Within DFT (r2SCAN), the (201) face of NaSc2HfTaN5 (Cm, #8) is found to have a surface energy of 1.41 J/m².
The (110) face of Sr4HfIr2TaO12 (P-1, #2) was studied in DFT (r2SCAN) (remark: perhaps lowered by a distortion), where its surface energy equals 1.47 J/m².
The (130) face of SiSBr2 (C2/c, #15) was studied in DFT (r2SCAN), where its surface energy equals 0.02 J/m².
Within r²SCAN+rVV10, the (130) surface of SnGe4 (I41/a) is found to have a surface energy of 1.22 J/m².